First-principles data

A (11-20)-oriented surface of Cd2SeTe in #156 (thickness t = 8.8 Å) was studied in PET-OMAD-S+D3(BJ) (machine-learned potential), where its surface energy equals 0.44 J m⁻².
Within PBE, InGaAl2SiO8 in #8 is found to have an average volume per atom of 10.8 A^3/atom.
Within PBE+D3(BJ), an ultrathin sheet of Mg4CaZnCl12 is found to have an electron affinity of 3.15 eV.
Within PBE, ScBSO2 in Cc (remark: doubtful: the cell and its end members may not have kept one structure) is found to have a mixing energy relative to ScBO3 and ScBS3 in the R-3c structure of 39.33 meV per atom.
The (100) surface of Cd2SeS in Pmn21 (8.6 Å film) was studied in HSE06@PBE, where its theoretical minimum vertical band gap equals 2.319 eV.
Within BLYP, a neutral Co-on-Hf antisite in HfCo2 in Fd-3m (24-atom cell) is found to have an electronic DOS in a window of about ±0.4 eV centered on the Fermi energy of 1.335 states/eV per atom, a near-E_F spin polarization of -28.62 %, a total magnetization of the cell of 8.674 Bohr magnetons and a largest on-site spin moment of 0.964 Bohr magnetons.
Within r²SCAN, a (0 0 1)-oriented surface of SeS in #123 (thickness t = 16.5 Å) is found to have a vacuum work function of 5.60 eV.
GaInP2 in #6 was studied in PBEsol, where its crystal density equals 4.519 g/cm^3, its mean nearest-neighbour (NN) spacing equals 2.410 Å, its lattice constant a equals 8.003 Å, its b lattice parameter equals 3.993 Å, its lattice constant c equals 11.34 Å and its angle between the a and c axes of the conventional cell equals 90.06 degrees.